First-principles data

## trigonal RbNaSn₂P₂ (P-3m1, trigonal)
rev-vdW-DF2 results
density: 3.97 g cm⁻³
decomposition energy (negative if stable): 33 meV atom⁻¹

## cubic LiBeSb (F-43m, cubic)
r2SCAN results
DOS effective mass of electrons m_de: 1.72 m_0
lightest principal electron mass: 0.42 m_0
m*_e along the heaviest axis: 0.42 m_0
splitting between the lowest and next conduction bands at the conduction band minimum: 0.63 eV
DOS effective mass m_d* for holes: 1.34 m_0
effective hole mass m_h* along the direction of smallest mass: 0.24 m_0